Calculated properties

We ran HSE06 with r2SCAN's spin-orbit shift on the 2D heterostructure BN/MoSi2N4 and found that its calculated lower sheet's gap is 2.40 eV and its calculated upper sheet's gap is 5.65 eV.

When the 2D heterostructure CdCl2/PdSe2 is calculated with HSE06 with r2SCAN's spin-orbit shift, the calculated lower sheet's gap is 2.25 eV and the calculated upper sheet's gap is 5.39 eV.

We ran HSE06 with r2SCAN's spin-orbit shift on Mo0.5W0.5S2 on WSeTe and found that its calculated lower sheet's gap is 1.49 eV and its calculated upper sheet's gap is 2.05 eV.

When the 2D heterostructure PtS2/HfNCl is calculated with HSE06 with r2SCAN's spin-orbit shift, the calculated lower sheet's gap is 3.37 eV and the calculated upper sheet's gap is 2.62 eV.

We ran HSE06 with r2SCAN's spin-orbit shift on the 2D heterostructure BiOCl/HgI2 and found that its calculated lower sheet's gap is 2.56 eV and its calculated upper sheet's gap is 3.51 eV.

We ran HSE06 with r2SCAN's spin-orbit shift on the 2D heterostructure MoSeS/ZrS2 and found that its calculated lower sheet's gap is 1.98 eV and its calculated upper sheet's gap is 1.94 eV.

We ran HSE06 with r2SCAN's spin-orbit shift on the 2D heterostructure Mg(OH)2/SnSb2Te4 and found that its calculated lower sheet's gap is 0.585 eV and its calculated upper sheet's gap is 4.69 eV.

When the 2D heterostructure MoSeTe/PtSeTe is calculated with HSE06 with r2SCAN's spin-orbit shift, the calculated lower sheet's gap is 1.13 eV and the calculated upper sheet's gap is 1.59 eV.